Computed values

formula & case & method & remark & result \\
\hline
AlEt3 adsorbed on hydroxylated monoclinic HfO2(001), with 7.6 bridging OH per nm² & associative (non-dissociative) adsorption at 0.95 nm⁻² & r2SCAN+rVV10 & not checked against measurements; counts from the monomer, though the vapour can be largely dimers & adsorption energy (negative if bound) -1.99 eV \\
bare rutile SnO$_2$(110) & band of the antisymmetric Sn-O stretch of O bonded to Mo and three Sn (mixed with the Sn-O stretch of O bonded to Mo and Sn; the lower in wavenumber of 2 such; one mode per cell) at the reacting site after the step MoO2Cl2 → MoO2Cl* + Cl*, supercell cross-section 1.3 nm² & DFT-PBEsol & such values missed their lab check in r2SCAN+rVV10; the product may have lower forms & harmonic wavenumber 514 cm-1 \\